DFT results

Calculations on the (100) facet of iron cobalt germanide Fe2Co5Ge in Pbam, No. 55 (4.9 Å film) with DFT (r2SCAN) yield a magnetic moment per atom of 1.85 μB/atom. With HISS, we obtain for monoclinic manganese metagermanate (001) (10.3 Å film) (remark: not the ground state) a magnetic moment per atom of 1.00 μB/atom. With hybrid DFT (HSE06), we obtain for Fe3Ni3Pt8In2 intermetallic in Fmm2, No. 42 a magnetic moment per atom of 0.95 μB/atom. Calculations on the (110) surface of Fe3Co3Pt2Ni2 in P4mm (5.9 Å film) with hybrid DFT (HSE06) yield a magnetic moment per atom of 1.77 μB/atom. With DFT (r2SCAN), we obtain for the (100) facet of Ir2CoNi intermetallic in I-4m2, No. 119 (5.4 Å film) a magnetic moment per atom of 0.90 μB/atom. With DFT (r2SCAN), we obtain for the (110) facet of Hf2VZn intermetallic in P4/mmm, No. 123 (16.2 Å film) a magnetic moment per atom of 0.62 μB/atom. Calculations on the (100) facet of uranium copper antimonide UCuSb2 in P4/nmm, No. 129 (8.6 Å film) with DFT (r2SCAN) yield a magnetic moment per atom of 0.64 μB/atom. Calculations on a (0001)-oriented slab of manganese gallium silicide Mn2Ga2Si (about 10 Å thick (on the ordered crystal's own axes), with Al for the outermost Ga) with DFT (r2SCAN) yield a magnetic moment per atom of 0.93 μB/atom. Calculations on Ru2IrCo4 intermetallic in R3m, No. 160 with DFT (r2SCAN) yield a magnetic moment per atom of 1.24 μB/atom. Calculations on PrTeCl (100) in P4/nmm, No. 129 (6.6 Å film) with DFT (PBEsol) yield a magnetic moment per atom of 0.67 μB/atom. Calculations on Ni3Fe3Cu2 intermetallic in Cmmm, No. 65 with DFT (PBEsol) yield a magnetic moment per atom of 1.24 μB/atom. Calculations on CoNi2 intermetallic in I4_1/amd, No. 141 with DFT (r2SCAN) yield a magnetic moment per atom of 1.13 μB/atom. With DFT (LDA), we obtain for the (001) surface of ferberite (FeWO4) in P2/c (9.8 Å film) a magnetic moment per atom of 0.67 μB/atom. With HISS, we obtain for VW2GeSi5 (100) in Fmm2, No. 42 (6.8 Å film) a magnetic moment per atom of 0.23 μB/atom. With hybrid DFT (HSE06), we obtain for the (10-11) facet of IrCo intermetallic in P-3m1, No. 164 (4.4 Å film) a magnetic moment per atom of 1.43 μB/atom. With DFT (PBEsol), we obtain for the (11-20) surface of Ru2Ir2Co in R3m (9.3 Å film) a magnetic moment per atom of 0.30 μB/atom. With DFT (PBEsol), we obtain for the (010) facet of lanthanum copper fluoride LaCu2F6 in C2/m, No. 12 (4.1 Å film) a magnetic moment per atom of 0.11 μB/atom. With optB88-vdW, we obtain for the (100) facet of lanthanum iron silicide LaFeSi2 in Cmcm, No. 63 (6.2 Å film) a magnetic moment per atom of 0.48 μB/atom. With optPBE-vdW, we obtain for Y2CoNi3Si3Ge in P-4m2, No. 115 a magnetic moment per atom of 0.07 μB/atom. With DFT (PBEsol), we obtain for Co3Zn intermetallic in R-3m, No. 166 a magnetic moment per atom of 1.10 μB/atom. Calculations on Co3AgCu2 in P3m1 with DFT (PBEsol) yield a magnetic moment per atom of 0.80 μB/atom. With WC, we obtain for a (100) film of PdNi4 (about 7 Å thick ({211} on the underlying cubic axes), with Fe for the outermost Ni) a magnetic moment per atom of 1.07 μB/atom. With DFT (LDA), we obtain for the (100) facet of RhNi intermetallic in I4_1/amd, No. 141 (3.6 Å film) a magnetic moment per atom of 0.28 μB/atom. With HSE03, we obtain for the (110) facet of manganese gallium germanide Mn2GaGe in I4mm, No. 107 (3.8 Å film) a magnetic moment per atom of 1.93 μB/atom.